{"compound": "Si0.5Ge0.5(100) with 0.8 O atoms per nm² adsorbed onto its 2×1 phase of doubly H-occupied dimers (one H on each atom)", "system": "reaction 1/2 O2(g) → O(surface), 1.23 nm² cell", "method": "RPBE//r²SCAN+rVV10", "remark": "r2SCAN+rVV10 missed its lab check on metals; a rebuilt layer, which a real surface needn't reach; one random arrangement of the alloy", "mean reaction energy (from zero up to this coverage) [eV]": -2.97}
{"compound": "interstitial Na atom in fluorinated silicate glass (SiOF) containing 7% F", "system": "charge +1, Fermi level at mid-gap, mean over cells' lowest sites", "method": "PBEsol on r²SCAN geometries", "remark": "not checked against measurements; the glass is a bond-switching model", "solution energy (against bulk Na) [eV]": -1.71, "solution energy (against a free Na atom) [eV]": -2.86}
{"compound": "cubic diamond (C)", "system": "Ti_C defect, in its lowest form at each charge", "method": "r²SCAN", "transition level above valence band (0/-1) [eV]": 3.68, "pressure coefficient of the transition level's height above the valence band (0/-1) [meV/GPa]": 7, "pressure coefficient of the transition level's depth below the conduction band (0/-1) [meV/GPa]": -2}
{"compound": "Si nitride Si-N bond cleavage by OH⁻ (Si(NH2)2F-NHSiH3 cluster, aqueous phase)", "system": "3 further explicit waters, etchant at 1 mol/L, associative path", "method": "LC-ωPBE-D3(BJ)/SMD//B3LYP-D4", "remark": "this method missed its lab check", "Gibbs energy of the product complex relative to the separated reactants (25 °C) [kJ/mol]": -20.6}
{"compound": "aqueous half-reaction [CrO3Cl]⁻ + 2 H2O + 3 H⁺ + 3 e⁻ ⇌ [CrCl(OH)3(H2O)2]⁻", "method": "ωB97M-V/SMD//B3LYP-D4 with no outer waters", "remark": "this method missed its lab check; the method's mean absolute error on like measurements is 0.49 V", "standard reduction potential vs SHE [V]": 1.17}
{"compound": "Zr-substituted anatase TiO2 (6 Zr on Ti sites per 8 formula units)", "system": "one quasi-random cell, stress-free, space group P-1, the ideal anatase cell's axes a ≤ b", "method": "LDA", "remark": "the same calculation in r2SCAN+rVV10 missed its lab check", "soft-mode frequency along a [cm-1]": 255, "soft-mode frequency along b [cm-1]": 149, "soft-mode frequency along c [cm-1]": 329, "soft-mode share of the ionic permittivity along a": 0.45, "soft-mode share of the ionic permittivity along b": 0.13, "soft-mode share of the ionic permittivity along c": 0.28}
{"compound": "amorphous In-Ga-Zn oxide (In:Ga:Zn = 1:1:4)", "system": "O atom (bonded to 1 In, 1 Ga and 1 Zn; 2.84 Å from the defect) at an O vacancy holding one H (charge +1; as H on metal; the missing O was bonded to 2 Ga and 1 Zn; nearest metals Zn at 1.9 Å, Ga at 1.9 Å, Ga at 1.9 Å, Ga at 3.2 Å and Ga at 3.4 Å)", "method": "r²SCAN", "remark": "such values missed their lab check; a learned potential made the glass", "quadrupole coupling C_Q of ¹⁷O [MHz]": 5.34, "field-gradient asymmetry η": 0.24}
{"compound": "the reaction C2H2* → 2 CH* on Mo/Si-terminated tetragonal MoSi2(110)", "method": "harmonic transition-state theory on optB88-vdW//rev-vdW-DF2", "remark": "the same calculation in rev-vdW-DF2 missed its lab check on barriers", "log10 of the forward rate constant in s⁻¹ (200 °C)": -3.5, "log10 of the forward rate constant in s⁻¹ (300 °C)": -0.5, "log10 of the forward rate constant in s⁻¹ (400 °C)": 1.6, "log10 of the backward rate constant in s⁻¹ (300 °C, per site at unit coverages)": -8.2, "log10 of the reaction probability per collision from the gas (300 °C)": 0.0}
{"compound": "a shorted capacitor of polar (Pca21) Hf0.5Zr0.5O2 (001) between NbN(110) electrodes", "system": "8 cation planes thick, ordered alloy, rock-salt NbN strained to fit the film, abrupt single-domain model, polarization counted from cubic fluorite", "method": "TASK on r²SCAN+rVV10 geometries", "remark": "the same calculation in HSE06 missed its lab check", "electron barrier (interface that the polarization points away from) [eV]": 2.05, "electron barrier (interface that the polarization points toward) [eV]": 0.58, "hole barrier (interface that the polarization points away from) [eV]": 3.27, "hole barrier (interface that the polarization points toward) [eV]": 4.74}
{"compound": "F-terminated β-Ga2O3(010) (11.6 F/nm²)", "system": "reaction Ga* + 3 F* + 2 Hdmae(g) → Ga vacancy + GaF(dmae)2(g) + 2 HF(g) (dmae = 2-dimethylaminoethoxide) at a top Ga atom (originally bonded to 3 F and 2 O), 1.37 nm² cell", "method": "rev-vdW-DF2//r²SCAN+rVV10", "remark": "r2SCAN+rVV10 missed its lab check on which materials etch; the surface is metastable, as it has a lower form", "overall reaction energy per atom removed [eV]": 2.76}
{"compound": "slab model of the orthorhombic Pca21 HfO2 (001) surface (free-standing, 6 cation layers)", "system": "polar axis c, 1×2 cell, with 3 × (F⁻ added on the positive face and O replaced by F on the negative face) per 52 Å² cell", "method": "r²SCAN+rVV10", "remark": "not checked against measurements; it may have no barrier to the lower form; only metastable; the k-mesh can miss a band edge", "electron affinity (from the bulk band edge, polarization's positive face) [eV]": 2.73, "electron affinity (from the bulk band edge, polarization's negative face) [eV]": 3.33}
{"compound": "decomposition of surface-bound CHCHCH to surface-bound CHCHC and hydrogen adatom on Rh(211)", "method": "harmonic transition-state theory on rev-vdW-DF2", "remark": "this method missed its lab check on barriers", "log10 of the forward rate constant in s⁻¹ (200 °C)": 12.0, "log10 of the forward rate constant in s⁻¹ (300 °C)": 12.2, "log10 of the forward rate constant in s⁻¹ (400 °C)": 12.4, "log10 of the backward rate constant in s⁻¹ (300 °C, per site at unit coverages)": 6.5}
{"compound": "intact O2 molecule in the interstitial space of amorphous In–Ga–Zn oxide (In/Ga/Zn = 2/3/1)", "system": "charge 0, as a triplet O2 molecule, with O bonded to no metal, and O bonded to no metal", "method": "r²SCAN", "remark": "a learned potential made the glass", "O-O bond length [Å]": 1.213, "highest harmonic wavenumber of the defect's atoms, with the host held [cm-1]": 1533, "mean Bader charge of that O [e]": -0.07}
{"compound": "gas-phase dissociative ionization e⁻ + GaHEt → GaEt + H⁺ + 2 e⁻", "method": "r²SCAN-D4//ωB97X-D3(BJ)", "remark": "not checked against measurements", "thermochemical threshold energy at 0 K [eV]": 15.43}
{"compound": "an O vacancy near the interface of amorphous HfO2 on amorphous InGaZn4O7", "system": "1.8 Å into the amorphous HfO2 from interface 1, at a site bonded to 3 Hf, Fermi level at the VBM of amorphous InGaZn4O7, against O2 molecules", "method": "r²SCAN", "remark": "one site in one model; the defect moves or rebonds away from this site; a lower structure may be missing; not checked against measurements", "formation energy (charge +2) [eV]": -0.90}
{"compound": "amorphous mixed oxide of indium, gallium and zinc in the atomic proportions 3:2:1", "system": "O atom (bonded to 3 In; to 4 In without the defect; 3.95 Å from the defect) at an O vacancy (charge 0; the missing O was bonded to 2 In and 2 Ga; nearest metals In at 1.9 Å, Ga at 2.2 Å, In at 2.3 Å, Ga at 2.4 Å and In at 2.9 Å)", "method": "r²SCAN", "remark": "such values missed their lab check; a learned potential made the glass", "quadrupole coupling C_Q of ¹⁷O [MHz]": 3.48, "field-gradient asymmetry η": 0.30}